Computed values

rev-vdW-DF2 predicts that SnSiGe2 in R3m (remark: doubtful: it includes the strain energy of another functional's geometry) has a formation enthalpy of 0.09 eV/atom. MACE-MPA-0 (machine-learned potential) gives ordered Hf₀.₅Ti₀.₅Si₀.₅Ge₀.₅O₄ in I4̄m2, #119 a formation enthalpy of -2.83 eV/atom. DFT-LDA gives ordered Mg₂Si₀.₂₅Ge₀.₇₅ in Pm3̄m, #221 a formation enthalpy of -0.27 eV/atom. optB88-vdW gives S3 Se1 Sn1 Ta1 in Pm, #6 a formation enthalpy of -0.82 eV/atom. DFT (PBE) gives ReSTe in F-43m a formation enthalpy of -0.38 eV/atom. SevenNet-l3i5 (machine-learned potential) gives a sheet of TaSe2 in P63/mmc (1 layer) (remark: doubtful: it includes the strain energy of another functional's geometry) a formation enthalpy of -0.81 eV/atom. PBE+D3(BJ) gives a two-dimensional crystal of S2 Se2 Sn1 Ti1 in C2/m, #12 (1 layer) a formation enthalpy of -0.70 eV/atom. r2SCAN meta-GGA gives Re1 Si1 Ti1 in P6̄2m, #189 (remark: doubtful: it includes the strain energy of another functional's geometry) a formation enthalpy of -0.80 eV/atom.